{"compound": "the gas-phase reaction CH3C(CH2)CH3 → CH3C(CH2)CH2 + H", "method": "RPBE//PBE0-D3(BJ)", "ΔH_298K of reaction [kJ mol⁻¹]": 343.0}